Calculated properties

RuCuAl₄ (space group P4/mmm) by r2SCAN → unit cell dimension a 4.273 angstrom, c-axis length 5.404 angstrom, density ρ 4.586 g/cm³, mean distance to the closest neighbouring atom 2.520 angstrom, shortest bond length from Al to its first coordination sphere 2.516 angstrom, maximum distance from Al to its first-shell neighbors 3.022 angstrom
ZrMoN2 (space group P-3m1), +2% uniaxial strain along [0001] by PBEsol → unit cell dimension a 2.922 angstrom, c-axis length 5.927 angstrom, density ρ 8.152 g/cm³, mean distance to the closest neighbouring atom 2.216 angstrom, shortest bond length from Zr to its first coordination sphere 2.308 angstrom, maximum distance from Zr to its first-shell neighbors 2.308 angstrom